Computed values

With rVV10, we obtain for a 2D sheet of Se5Sn in C2/m (1-layer) a formation enthalpy of 0.05 eV/atom.

Calculations on AlAs2Ga3InP3 in Cm with PET-MAD-S 1.6 (machine-learned potential) yield a formation enthalpy of -0.49 eV/atom.

Calculations on a 2D sheet of copper metagermanate in C2/m (1-layer) with DFT-LDA (remark: not the ground state; doubtful: it includes the strain energy of another functional's geometry) yield a formation enthalpy of -1.37 eV/atom.

With DFT (PBEsol), we obtain for AuCoIn2Sb2 in R-3m a formation enthalpy of -0.07 eV/atom.

Calculations on Bi2CaS4 in R-3m with r2SCAN meta-GGA (remark: doubtful: it includes the strain energy of another functional's geometry) yield a formation enthalpy of -0.98 eV/atom.

Calculations on CuFe4Rh5 in P4/mmm with HSE06 hybrid DFT (remark: doubtful: it includes the strain energy of another functional's geometry) yield a formation enthalpy of -0.49 eV/atom.

With MACE-MPA-0+D3(BJ) (machine-learned potential), we obtain for silver(I) nitrate in P21212 (remark: doubtful: it relaxed to a cell whose proportions differ from the given one's by over 8%) a formation enthalpy of -0.44 eV/atom. As measured, AgNO3 (Pbca) has a formation enthalpy of -30.1 kcal/mol.

Calculations on Co4Cu2NbTi3 in Amm2 with HSE06 hybrid DFT yield a formation enthalpy of 0.02 eV/atom.

With DFT-LDA, we obtain for magnesium thioaluminate in I-42m a formation enthalpy of -1.28 eV/atom.

With MACE-MPA-0 (machine-learned potential), we obtain for Cu2InAlS2Se2 in C2 a formation enthalpy of -0.59 eV/atom.

With r2SCAN meta-GGA, we obtain for MoS2Se6Ti2Zr in C2 (remark: doubtful: it includes the strain energy of another functional's geometry) a formation enthalpy of -1.19 eV/atom.

Calculations on Ag2Zn3Ga2 in C2/m with r2SCAN meta-GGA yield a formation enthalpy of 0.06 eV/atom.

With PET-OMat-S (machine-learned potential), we obtain for AsGaInN in R3m a formation enthalpy of 0.04 eV/atom.

Calculations on AuBiInNi3 in P3m1 with SevenNet-0 (machine-learned potential) yield a formation enthalpy of 0.02 eV/atom.

Calculations on Nb5Ru in Cmmm with DFT (PBEsol) yield a formation enthalpy of -0.16 eV/atom.

With HSE06 hybrid DFT, we obtain for FMg2N in Fd-3m a formation enthalpy of -1.80 eV/atom.

Calculations on Li4Ba2As3P in Amm2 with PET-OMAD-S (machine-learned potential) yield a formation enthalpy of -0.87 eV/atom.

With PET-OMAD-S (machine-learned potential), we obtain for niobium diboride in P63/mmc a formation enthalpy of -0.70 eV/atom. Measurements on NbB2 (P6/mmm) find a formation enthalpy of -60 kcal/mol (298 K).

With r2SCAN meta-GGA, we obtain for Co4Ir4Nb3Ti in Imm2 a formation enthalpy of -0.42 eV/atom.

With r2SCAN meta-GGA, we obtain for La2N4W in Fddd a formation enthalpy of -1.41 eV/atom.

With DFT (PBEsol), we obtain for Hf2S3 in R-3 a formation enthalpy of -1.61 eV/atom.

With PET-OMat-S (machine-learned potential), we obtain for Ni5Si in Cmmm a formation enthalpy of -0.28 eV/atom.

Calculations on Al3Ni2Pt in P-3m1 with HSE06 hybrid DFT (remark: doubtful: it includes the strain energy of another functional's geometry) yield a formation enthalpy of -0.86 eV/atom.

With PET-OMat-S (machine-learned potential), we obtain for Be2Cd2SSe4Zn in Cm a formation enthalpy of -0.68 eV/atom.